Within PET-MAD-S 1.6 (machine-learned potential), SrRu2O6 (P-31m) (ε_biax = +1.6% in the (10-10) plane) is found to have a lowest optical phonon at the zone centre (negative if imaginary) of 103.8 cm⁻¹.